We ran SevenNet-l3i5 (machine-learned potential) on Al3 Co1 Cu1 Ni1 (space group Amm2) and found that its heat of formation is -0.5 eV per atom.
We ran r2SCAN on Cd1 Ge1 Se3 (space group R3m) (remark: doubtful: it includes the strain energy of another functional's geometry) and found that its heat of formation is -0.2 eV per atom.
When Al1 O3 Y1 (space group Imma) is calculated with r2SCAN, the heat of formation is -3.7 eV per atom. Experimentally, Al1 O3 Y1 (perovskite, Pnma) has a formation enthalpy of -1813.4 kJ/mol (298 K).
When VMoN2 (space group P-6m2) is calculated with PBEsol, the heat of formation is -0.9 eV per atom.